monoclinic Cu₅Ca₄Ge₃ (space group Cm, monoclinic) by DFT-r2SCAN -> intraband plasma frequency 2.50 eV, root-mean-square Fermi velocity 4.19 ×10⁵ m/s, ρ0λ product 39.3 ×10⁻¹⁶ Ω m², ħω_p,min 1.62 eV, maximum Drude plasma frequency 3.31 eV, ρ0λ along the best axis 23.6 ×10⁻¹⁶ Ω m²